According to rev-vdW-DF2, ordered Sn0.5Ge0.5F2 [Aem2, No. 39] has a calculated smallest direct gap of 4.09 eV.